DFT results

DFT (PBEsol) predicts that a MnPtCuAl(110) slab (F-43m, no. 216) (4.2 Å thick) has a work function φ of 4.47 eV.